First-principles data

1. Al3Os2 (I4/mmm), free-standing 0.77 nm diameter [110] nanowire, 15 atoms per unit cell, composition Al9Os6, T = 300 K, transport along the wire axis: PBEsol on rescaled r²SCAN geometries (remark: not checked against measurements) ballistic Landauer conductance 5.17 G₀, ballistic conductance per unit cross-sectional area 0.859 ×10¹⁵ S/m², ballistic conductance per area normalized to the bulk value 1.48, ratio of electrical conductivity to that of the bulk for a common constant relaxation time 0.850, majority-spin fraction of the ballistic conductance 48 %
2. RhSi (rhodium silicide) (P213), free-standing 1.69 nm diameter [100] nanowire, 82 atoms per unit cell, composition Rh41Si41, T = 300 K, transport along the wire axis: RPBE on rescaled r²SCAN geometries (remark: not checked against measurements; partly reconstructed from the ideal cut) ballistic conductance Gb with EF shifted by -0.2 eV 4.01 G₀, ballistic conductance Gb with EF shifted by -0.1 eV 3.11 G₀, ballistic conductance Gb with EF shifted by +0.1 eV 2.90 G₀, ballistic conductance Gb with EF shifted by +0.2 eV 3.25 G₀